Computed values

Within PBEsol+DMFT, a thin film exposing the (100) face of Ge₂MnRhSr (~8 Å thick) is found to have a largest lasting moment of a d shell in the paramagnet of 3.436 μB and a largest instantaneous moment of a d shell of 3.587 μB.
trigonal O₆Ta₂V(112̄0) (space group No. 162) (slab thickness = 7.7 Å) was studied in PBEsol+DMFT, where its largest lasting moment of a d shell in the paramagnet equals 2.930 μB and its largest instantaneous moment of a d shell equals 3.030 μB.